{"formula": "Zr3VCo2", "sg": "#42", "xc": "hybrid DFT (HSE06)", "remark": "doubtful: the cell and its end members may not have kept one structure", "excess enthalpy over a mechanical mixture of I4/mcm V2Co and I4/mcm Zr2Co [meV atom⁻¹]": 106.3}